First-principles data

Crystal  Space group  Case  Functional  Result
α-quartz SiO2  P3221  Cr on Si's site, charge +1, spin 1/2, about C2 symmetry  HSE  total net spin on chromium atoms 0.95 electrons; total net spin on oxygen atoms 0.04 electrons; total net spin on silicon atoms 0.01 electrons
baddeleyite-type HfO2  -  Hf-site Cr, q = -2, S = 2, approximate C1 symmetry  PBEsol on HSE06 geometries  total net spin on chromium atoms 3.59 electrons; total net spin on hafnium atoms 0.10 electrons; total net spin on oxygen atoms 0.31 electrons
β-Si3N4  -  Si-site Cr, q = 0, S = 1, approx. Cs point group  DD-PBE0 on HSE06 geometries  total net spin on chromium atoms 1.91 electrons; total net spin on nitrogen atoms 0.04 electrons; total net spin on silicon atoms 0.05 electrons